Relaxed structures from a DFT study of Be on Al's site at the Al core of the perfect 60° dislocation in AlAs (F-43m)

They can include metastable forms and reference structures, such as a clean host or a free molecule. Learned potentials proposed many of the starting structures, and made any amorphous part.

The defect in the dipole's cell (Al287As288Be, charge +1), relaxed in r2SCAN:
576
Lattice="18.933 -19.7561 -0.9002 22.6942 19.7561 0.4501 0 0 16.0645" pbc="T T T"
As 23.026 -3.709 -0.026
Al 18.336 -2.872 -0.033
Al 25.33 -2.868 -0.029
As 20.886 -6.992 0.146
Al 23.194 -6.173 0.114
As 16.094 -3.742 0.068
As 30.321 -3.461 0.128
As 20.653 -16.879 0.226
Al 23.033 -16.042 0.216
As 23.201 -13.573 0.235
Al 25.563 -12.782 0.242
As 25.618 -10.289 0.212
Al 20.944 -9.454 0.214
Al 27.96 -9.46 0.243
As 27.964 -6.938 0.169
Al 16.271 -6.184 0.22
Al 30.294 -6.024 0.226
Al 16.136 -16.043 0.281
As 16.289 -13.591 0.339
Al 18.597 -12.744 0.271
As 18.637 -10.287 0.269
Al 14.072 -9.477 0.395
As 14.011 -7.052 0.402
Al 11.621 -3.003 0.432
As 11.115 -0.622 0.355
As 11.784 -10.295 0.523
Al 32.808 -2.788 0.457
Al 9.46 -6.369 0.634
As 40.423 -0.436 0.648
As 7.139 -7.054 0.743
As 33.39 -0.347 0.741
Al 35.851 0.468 0.685
As 9.447 -3.987 0.763
As 36.515 2.858 0.795
Al 5.154 -2.844 0.899
Al 32.185 3.956 0.935
Al 34.488 7.053 0.907
As 32.172 6.351 1.012
As 5.726 -0.429 1.092
Al 8.173 0.339 1.088
Al 1.186 0.446 1.076
As 8.851 2.754 1.135
As 30.001 2.973 1.084
Al 29.843 10.293 1.118
Al 11.361 3.453 1.245
As 11.333 6.001 1.225
Al 27.593 7.072 1.182
As 13.676 9.441 1.232
As 27.549 9.495 1.21
As 25.342 6.177 1.299
Al 13.667 6.919 1.29
As 20.685 9.446 1.33
Al 16.018 10.27 1.307
Al 22.992 10.286 1.303
As 23.043 12.747 1.338
As 16.08 12.766 1.316
Al 25.351 13.603 1.299
As 16.261 2.841 1.419
Al 18.572 3.683 1.447
Al 25.496 3.73 1.37
As 18.419 6.151 1.362
Al 20.729 6.981 1.355
Al 18.439 13.567 1.361
As 18.624 16.04 1.435
As 25.525 16.058 1.384
Al 21.007 16.88 1.436
As 14.42 -0.524 1.522
As 23.248 2.857 1.457
Al 16.668 0.39 1.622
As 21.38 -0.437 1.705
As 28.384 -0.321 1.686
Al 23.646 0.419 1.683
As 19.525 -3.711 1.998
As 26.621 -3.651 2.02
Al 21.805 -2.877 1.954
Be 30.055 0.991 1.96
As 24.405 -6.978 2.137
Al 19.711 -6.165 2.146
Al 14.919 -2.91 2.057
Al 28.946 -2.743 2.053
Al 19.546 -16.034 2.239
Al 22.055 -12.742 2.243
As 22.109 -10.274 2.224
Al 24.439 -9.459 2.21
As 17.428 -7.006 2.228
Al 26.73 -6.138 2.152
As 17.2 -16.9 2.282
As 19.723 -13.574 2.273
As 29.122 -10.339 2.267
Al 17.498 -9.453 2.281
As 31.477 -6.917 2.256
Al 15.198 -12.725 2.357
As 15.208 -10.291 2.39
Al 12.866 -6.255 2.427
Al 33.846 -6.143 2.417
As 12.739 -3.838 2.421
As 33.978 -3.64 2.478
Al 36.416 -2.88 2.546
Al 10.635 -9.521 2.551
As 10.605 -7.122 2.617
As 36.899 -0.432 2.682
Al 39.336 0.436 2.657
Al 32.466 0.84 2.688
Al 6.049 -6.215 2.774
Al 8.441 -3.104 2.808
Al 35.541 3.814 2.809
As 6.126 -3.782 2.882
As 33.241 3.107 2.932
As 35.592 6.231 2.9
Al 31.03 7.125 3.035
As 9.006 -0.731 3.111
As 2.268 -0.414 3.072
Al 4.659 0.439 3.098
As 5.234 2.867 3.121
Al 7.674 3.622 3.141
Al 28.87 3.87 3.102
As 31.001 9.528 3.104
As 7.785 6.114 3.156
As 28.761 6.284 3.16
Al 10.161 6.889 3.216
Al 12.509 10.307 3.221
Al 26.419 10.305 3.236
As 12.668 2.728 3.283
As 14.89 6.123 3.319
Al 24.187 7.005 3.309
As 17.194 9.444 3.321
As 24.132 9.456 3.303
Al 19.525 10.266 3.339
As 26.442 12.744 3.291
Al 13.132 0.264 3.43
As 26.681 2.885 3.364
Al 14.998 3.636 3.389
Al 22.068 3.699 3.448
As 21.903 6.157 3.366
Al 17.22 6.962 3.358
As 19.588 12.737 3.361
Al 21.92 13.575 3.357
As 22.115 16.036 3.428
Al 24.458 16.909 3.406
As 19.786 2.859 3.477
Al 27.103 0.449 3.644
As 17.9 -0.437 3.675
As 24.861 -0.437 3.73
Al 20.173 0.413 3.676
As 23.032 -3.706 3.991
Al 18.338 -2.869 3.985
Al 25.339 -2.869 3.99
Al 23.198 -6.17 4.131
As 16.096 -3.739 4.084
As 30.311 -3.502 4.124
As 20.651 -16.878 4.238
Al 23.033 -16.042 4.23
As 25.616 -10.29 4.228
Al 20.947 -9.45 4.23
As 20.889 -6.988 4.162
As 27.958 -6.943 4.183
Al 16.274 -6.18 4.237
Al 30.294 -6.056 4.236
Al 16.152 -16.025 4.304
As 23.2 -13.573 4.251
Al 25.563 -12.783 4.257
Al 18.602 -12.738 4.288
As 18.639 -10.282 4.285
Al 27.958 -9.464 4.258
As 16.29 -13.577 4.357
Al 14.078 -9.47 4.413
As 14.014 -7.047 4.419
Al 11.621 -3.004 4.449
As 11.113 -0.624 4.373
As 11.788 -10.282 4.541
Al 32.762 -2.84 4.474
Al 30.43 0.75 4.492
As 40.421 -0.437 4.644
Al 9.46 -6.371 4.651
As 33.203 -0.325 4.738
Al 35.933 0.531 4.698
As 7.14 -7.06 4.76
As 9.446 -3.989 4.779
As 36.511 2.911 4.828
Al 5.157 -2.845 4.914
Al 32.19 4.01 4.931
Al 34.5 7.07 4.929
As 32.179 6.391 5.033
As 5.73 -0.43 5.107
Al 8.176 0.339 5.104
Al 1.188 0.446 5.082
As 30.004 3.06 5.111
Al 29.846 10.286 5.135
As 8.852 2.754 5.151
As 11.333 6.002 5.242
Al 27.605 7.053 5.191
As 27.555 9.48 5.224
Al 11.361 3.454 5.261
Al 25.5 3.732 5.346
As 25.347 6.177 5.308
Al 13.666 6.92 5.307
As 13.674 9.442 5.25
As 20.685 9.445 5.345
Al 16.018 10.268 5.321
Al 22.993 10.284 5.318
As 16.081 12.764 5.325
Al 25.352 13.602 5.313
As 16.26 2.841 5.434
As 18.419 6.151 5.377
Al 20.729 6.981 5.369
As 23.045 12.744 5.354
Al 18.441 13.562 5.372
As 18.631 16.035 5.437
As 25.527 16.057 5.398
Al 21.014 16.878 5.444
As 14.419 -0.524 5.537
As 23.254 2.856 5.463
Al 18.57 3.683 5.462
As 28.543 -0.352 5.638
Al 16.666 0.39 5.637
As 21.395 -0.433 5.721
Al 23.667 0.42 5.703
As 19.53 -3.707 6.014
As 26.631 -3.651 6.041
Al 21.811 -2.873 5.971
Al 14.918 -2.91 6.073
Al 28.972 -2.785 6.061
As 22.11 -10.271 6.24
Al 24.441 -9.457 6.228
As 17.432 -7.002 6.245
As 24.409 -6.975 6.154
Al 19.714 -6.161 6.163
Al 26.736 -6.139 6.173
As 17.206 -16.898 6.298
Al 19.55 -16.032 6.254
As 19.725 -13.572 6.289
Al 22.057 -12.74 6.26
As 29.123 -10.337 6.283
Al 17.502 -9.449 6.299
As 31.476 -6.909 6.28
Al 15.207 -12.716 6.382
As 15.212 -10.284 6.409
Al 12.865 -6.255 6.445
Al 33.85 -6.147 6.423
As 12.738 -3.839 6.438
As 33.995 -3.642 6.47
Al 36.433 -2.878 6.543
Al 10.633 -9.523 6.572
As 10.604 -7.124 6.635
As 36.922 -0.431 6.683
Al 39.354 0.437 6.656
Al 6.049 -6.215 6.789
Al 8.44 -3.103 6.825
Al 33.033 0.833 6.841
As 6.125 -3.782 6.899
Al 35.542 3.841 6.867
As 35.598 6.253 6.928
As 33.205 3.19 6.97
As 9.005 -0.731 7.128
As 2.269 -0.415 7.08
Al 4.66 0.439 7.111
As 5.235 2.867 7.135
Al 28.827 3.826 7.145
Al 31.029 7.117 7.069
As 30.999 9.521 7.125
Al 7.674 3.623 7.156
As 7.786 6.115 7.171
As 28.768 6.251 7.173
Al 10.162 6.891 7.232
Al 12.508 10.312 7.241
Al 26.419 10.307 7.243
As 12.668 2.729 7.3
As 14.89 6.124 7.336
Al 24.187 7.001 7.321
As 17.194 9.445 7.336
As 24.133 9.453 7.317
As 26.442 12.746 7.304
Al 13.132 0.264 7.447
As 26.641 2.893 7.365
Al 14.998 3.636 7.406
As 21.903 6.157 7.379
Al 17.221 6.963 7.374
Al 19.525 10.266 7.354
As 19.588 12.737 7.375
Al 21.921 13.574 7.371
As 22.116 16.036 7.44
Al 24.459 16.908 7.42
As 19.787 2.859 7.489
Al 22.07 3.7 7.454
Al 27.218 0.511 7.612
As 17.899 -0.437 7.687
As 24.956 -0.419 7.71
Al 20.172 0.412 7.685
As 23.042 -3.696 8.007
Al 18.338 -2.869 7.999
Al 25.351 -2.862 8.006
Al 23.203 -6.163 8.147
As 16.096 -3.739 8.1
Al 23.036 -16.041 8.245
As 25.62 -10.286 8.244
Al 20.949 -9.448 8.247
As 20.893 -6.984 8.178
As 27.969 -6.935 8.203
As 30.336 -3.459 8.16
As 20.657 -16.878 8.252
Al 16.142 -16.038 8.321
As 23.203 -13.572 8.266
Al 25.565 -12.78 8.273
Al 18.602 -12.74 8.306
As 18.641 -10.283 8.302
Al 27.963 -9.458 8.275
Al 16.273 -6.18 8.253
Al 30.303 -6.024 8.262
As 16.293 -13.586 8.375
Al 14.076 -9.471 8.432
As 14.013 -7.047 8.436
As 11.113 -0.623 8.39
Al 11.62 -3.003 8.465
Al 32.834 -2.807 8.476
As 11.786 -10.284 8.562
As 40.436 -0.437 8.647
Al 9.459 -6.369 8.668
Al 35.938 0.463 8.737
As 7.139 -7.056 8.776
As 9.446 -3.987 8.796
As 33.47 -0.369 8.82
As 36.515 2.87 8.844
Al 5.154 -2.845 8.931
Al 34.496 7.068 8.962
As 5.724 -0.429 9.124
Al 8.172 0.339 9.121
Al 1.195 0.446 9.091
Al 32.171 3.981 9.07
As 32.178 6.372 9.06
As 8.85 2.754 9.168
As 29.945 3.099 9.154
Al 27.598 7.065 9.191
As 27.551 9.489 9.231
Al 29.844 10.29 9.152
Al 11.361 3.455 9.278
As 11.333 6.003 9.258
As 25.345 6.174 9.321
Al 13.666 6.922 9.324
As 13.675 9.444 9.268
Al 16.018 10.271 9.335
Al 22.994 10.285 9.333
As 16.08 12.767 9.338
Al 25.352 13.6 9.329
As 16.263 2.842 9.45
Al 25.483 3.727 9.38
As 18.42 6.152 9.393
Al 20.731 6.981 9.385
As 20.686 9.446 9.362
As 23.043 12.746 9.371
Al 18.441 13.565 9.384
As 18.633 16.038 9.445
As 25.524 16.056 9.416
As 23.241 2.851 9.472
Al 18.574 3.684 9.476
Al 21.016 16.879 9.456
As 14.421 -0.522 9.553
As 21.404 -0.435 9.717
As 28.302 -0.378 9.734
Al 16.669 0.39 9.651
Al 23.68 0.416 9.677
As 19.528 -3.708 10.029
Al 21.809 -2.875 9.984
As 26.63 -3.662 10.059
Al 14.919 -2.908 10.089
Al 28.969 -2.78 10.112
Al 24.441 -9.459 10.243
As 24.406 -6.979 10.17
Al 19.713 -6.163 10.178
Al 26.732 -6.145 10.19
Al 30.224 0.944 10.191
As 17.216 -16.902 10.311
Al 19.553 -16.033 10.269
As 19.728 -13.574 10.306
Al 22.058 -12.741 10.276
As 22.11 -10.273 10.257
As 29.124 -10.335 10.3
Al 17.5 -9.451 10.315
As 17.431 -7.004 10.26
As 31.479 -6.904 10.298
Al 15.203 -12.725 10.398
As 15.212 -10.29 10.424
Al 33.854 -6.147 10.443
Al 12.866 -6.253 10.461
As 12.739 -3.837 10.454
As 34.011 -3.655 10.49
Al 10.633 -9.517 10.591
Al 36.449 -2.878 10.564
As 10.605 -7.119 10.651
As 37.007 -0.451 10.699
Al 39.386 0.428 10.673
Al 6.048 -6.214 10.806
Al 8.439 -3.103 10.841
As 6.124 -3.781 10.915
Al 32.631 0.737 10.913
Al 35.538 3.808 10.88
As 35.601 6.228 10.944
As 33.25 3.083 11.008
As 9.004 -0.73 11.145
As 2.26 -0.411 11.101
Al 4.654 0.44 11.129
Al 31.03 7.128 11.089
As 31 9.531 11.142
As 5.233 2.868 11.152
Al 7.673 3.623 11.172
Al 28.771 3.936 11.152
As 7.786 6.116 11.187
As 28.74 6.335 11.203
Al 10.162 6.892 11.248
As 12.669 2.729 11.316
Al 24.19 7.001 11.338
As 24.133 9.453 11.333
Al 12.508 10.316 11.258
Al 26.421 10.3 11.263
As 26.442 12.741 11.321
As 26.621 2.897 11.396
Al 15 3.637 11.421
As 14.891 6.125 11.352
As 21.906 6.154 11.395
Al 17.221 6.965 11.39
As 17.194 9.448 11.352
Al 19.525 10.27 11.37
As 19.584 12.743 11.393
Al 21.917 13.578 11.388
Al 24.454 16.911 11.437
Al 13.132 0.264 11.462
As 19.787 2.858 11.505
Al 22.07 3.696 11.475
As 22.11 16.041 11.46
As 17.906 -0.438 11.699
Al 20.182 0.411 11.694
Al 27.043 0.476 11.687
As 24.824 -0.444 11.752
As 23.028 -3.711 12.022
Al 18.338 -2.87 12.015
Al 25.334 -2.875 12.02
As 16.096 -3.74 12.115
As 20.887 -6.992 12.194
As 27.972 -6.932 12.219
Al 23.195 -6.174 12.163
As 30.356 -3.442 12.185
As 20.654 -16.879 12.271
Al 16.147 -16.044 12.335
Al 23.034 -16.042 12.263
As 23.203 -13.572 12.283
Al 25.565 -12.78 12.29
Al 18.601 -12.743 12.321
As 18.639 -10.286 12.318
As 25.621 -10.286 12.26
Al 20.945 -9.454 12.263
Al 27.964 -9.455 12.292
Al 16.273 -6.181 12.269
Al 30.307 -6.013 12.279
As 16.296 -13.591 12.389
Al 14.075 -9.474 12.446
As 11.113 -0.622 12.405
As 14.013 -7.05 12.451
Al 11.62 -3.002 12.481
Al 32.88 -2.781 12.501
As 11.786 -10.29 12.575
Al 9.459 -6.368 12.684
As 40.428 -0.434 12.689
Al 35.974 0.437 12.725
As 7.138 -7.055 12.793
As 9.446 -3.986 12.812
As 33.615 -0.397 12.79
Al 5.152 -2.844 12.947
As 36.538 2.853 12.854
Al 32.181 3.969 13.029
Al 34.492 7.06 12.968
As 5.721 -0.428 13.14
Al 8.17 0.34 13.137
Al 1.188 0.446 13.12
As 29.918 3.148 13.126
As 32.174 6.364 13.071
As 8.85 2.755 13.184
Al 27.591 7.07 13.246
Al 29.843 10.292 13.171
Al 11.361 3.455 13.293
As 11.333 6.003 13.274
As 25.338 6.18 13.347
Al 13.667 6.922 13.34
As 13.675 9.445 13.283
As 27.548 9.494 13.264
Al 25.35 13.602 13.344
Al 25.48 3.735 13.41
As 18.421 6.152 13.409
Al 20.732 6.981 13.401
As 20.685 9.447 13.377
Al 16.018 10.273 13.354
Al 22.993 10.285 13.35
As 23.042 12.747 13.386
As 16.079 12.768 13.362
Al 18.439 13.568 13.407
As 25.521 16.058 13.431
As 16.264 2.841 13.466
As 23.237 2.855 13.501
Al 18.575 3.683 13.494
As 18.628 16.039 13.478
Al 21.01 16.883 13.48
As 14.423 -0.523 13.567
As 21.373 -0.44 13.75
As 28.257 -0.38 13.74
Al 16.672 0.389 13.665
Al 23.636 0.418 13.731
Al 30.243 0.912 13.941
As 19.523 -3.712 14.046
Al 21.803 -2.879 14.001
As 26.617 -3.666 14.072
Al 14.919 -2.91 14.104
Al 28.952 -2.773 14.111
As 24.402 -6.984 14.186
Al 19.71 -6.167 14.195
Al 26.727 -6.147 14.203
As 17.214 -16.905 14.332
Al 19.55 -16.035 14.289
As 19.725 -13.576 14.322
Al 22.056 -12.744 14.292
As 22.108 -10.276 14.273
As 29.123 -10.336 14.316
Al 17.497 -9.455 14.33
Al 24.438 -9.462 14.259
As 17.428 -7.008 14.277
As 31.477 -6.905 14.314
Al 15.198 -12.73 14.408
As 15.209 -10.295 14.439
Al 12.865 -6.255 14.476
Al 33.851 -6.143 14.469
As 12.739 -3.838 14.469
As 34.001 -3.652 14.535
Al 10.632 -9.522 14.602
Al 36.435 -2.87 14.594
As 10.605 -7.123 14.666
Al 39.355 0.429 14.714
Al 6.048 -6.211 14.822
As 36.959 -0.437 14.756
Al 32.603 0.705 14.763
As 6.125 -3.779 14.931
Al 8.439 -3.102 14.857
Al 35.523 3.797 14.866
As 33.239 3.056 14.986
As 35.597 6.219 14.95
As 2.261 -0.413 15.124
Al 4.654 0.44 15.148
Al 31.028 7.121 15.096
As 9.006 -0.729 15.16
As 5.232 2.867 15.169
Al 7.673 3.623 15.189
Al 28.814 3.865 15.216
As 7.786 6.115 15.204
As 28.756 6.282 15.234
As 30.998 9.525 15.156
As 12.669 2.729 15.331
Al 10.162 6.891 15.264
Al 12.508 10.316 15.272
Al 26.415 10.312 15.284
As 26.439 12.75 15.338
As 26.631 2.895 15.421
Al 15 3.636 15.437
As 14.892 6.123 15.367
As 21.901 6.157 15.414
Al 17.222 6.964 15.406
Al 24.185 7.003 15.362
As 17.194 9.447 15.37
As 24.131 9.455 15.352
Al 19.525 10.269 15.387
As 19.585 12.741 15.412
Al 21.917 13.578 15.405
Al 13.134 0.264 15.477
As 19.786 2.859 15.527
Al 22.069 3.699 15.5
As 22.109 16.041 15.48
Al 24.453 16.91 15.456
As 17.895 -0.44 15.722
Al 20.167 0.411 15.722
Al 27.078 0.482 15.738
As 24.846 -0.435 15.778
